DFT results

stannite CuZn2InS4 in I-42m, conduction electrons / r²SCAN+SOC / maximum PF/τ at room temperature 1.6 ×10¹⁰ W/(m K² s) / maximum PF/τ at 600 K 4.4 ×10¹⁰ W/(m K² s) / maximum PF/τ at 900 K 7.8 ×10¹⁰ W/(m K² s)
zinc blende GeSi, p-type carriers / r²SCAN+SOC (remark: The undoped crystal's own electrons and holes change the coefficient by 10 μV/K or more up to 10¹⁹ per cm³ at 900 K, and the second set's often at heavier doping and lower temperature too. Those values hang on the gap, and on giving electrons and holes the same relaxation time. r2SCAN usually makes a gap too narrow. HSE06 gives these bands a gap of 1.04 eV) / maximum PF/τ at room temperature 9.8 ×10¹⁰ W/(m K² s) / maximum PF/τ at 600 K 33 ×10¹⁰ W/(m K² s) / maximum PF/τ at 900 K 64 ×10¹⁰ W/(m K² s)